First-principles data

crystal, space group, theory, volume [Å³ per atom]
ScInN2, #166, PBEsol, 11.8